Crystal	Space group	System	experimental value	Theory	Remark	Surface energy per unit area [J/m^2]
Na3CdOF3	P4/mmm	(112) surface	-	r²SCAN	-	0.69
Ti3Ni8Zn5	Pm-3m	(211) surface, no spin	-	GGA-PBEsol	-	2.16
Hg$_2$TlKTe$_4$	I$\bar{4}$2m	(100) surface	-	r2SCAN+rVV10	perhaps lowered by a distortion	0.17
Fe$_5$B$_3$	I4/mcm	(001) surface, alt. termination	-	r²SCAN	-	2.63
MnGe	P63/mmc	(10-11) surface	-	r²SCAN	-	1.28
NaAlC$_2$O$_6$	R$\bar{3}$	(0001) surface	-	r²SCAN	-	0.54
ordered BeSnAs$_{1.5}$P$_{0.5}$	C2	(11$\bar{1}$) surface	-	r2SCAN+rVV10	-	1.00
TeS$_2$ (tellurium disulfide)	P2$_1$2$_1$2$_1$	(012) surface	-	r2SCAN+D4	perhaps lowered by a distortion	0.17
LiAgSn$_2$F$_{10}$·2H$_2$O	P1	(1$\bar{1}$0) surface	-	r²SCAN	-	0.20
Ca3Bi2O	Cmcm	(021) surface	-	r2SCAN+rVV10	-	0.74
1T-vanadium disulfide	P$\bar{3}$m1	(0001) surface	-	r2SCAN+rVV10	-	0.20
Fe3Co4	R3	(3-1-21) surface	-	r²SCAN	-	2.21
V$_3$La$_3$Ca$_2$O$_{13}$	P6$_3$/m	(10$\bar{1}$2) surface	-	r²SCAN	-	0.79
NiCrSm$_2$Si$_4$	Pmmn	(016) surface	-	r²SCAN	-	1.47
CaF$_2$ (calcium fluoride)	P4$_2$/mnm	(210) surface	CaF2 (Fm-3m): surface energy 0.45 J/m² (experimental)	r²SCAN	-	0.64
Zn2SeS	Pna21	(100) surface	-	r²SCAN	-	0.43
ThSe2	Pnma	(010) surface	-	r2SCAN+rVV10	-	0.75
Cs$_2$S (cesium sulfide)	Fm$\bar{3}$m	(110) surface	-	r²SCAN	-	0.20
YMgCu4	P63mc	(10-12) surface	-	r²SCAN	-	1.45
α-boron oxide	-	(10$\bar{1}$0) surface	B2O3 (phase not stated): mean surface energy 0.096 J/m² (solid)	r²SCAN	-	0.63
double perovskite Ca2FeOsO6	P21/c	(11-3) surface	-	r2SCAN+U	-	1.33
t-zirconia	-	(101) surface	ZrO2 (tetragonal, P42/nmc): mean surface energy 0.9 J/m² (powder, nanostructure, surface enthalpy, nanocrystalline, area from XRD crystallite size, oxide melt solution calorimetry)	r²SCAN	-	1.24
Sn$_2$HgAs$_2$	P$\bar{3}$m1	(01$\bar{1}$1) surface	-	r2SCAN+rVV10	-	0.44
CoTa$_2$B$_2$	Immm	(013) surface	-	r²SCAN	-	3.48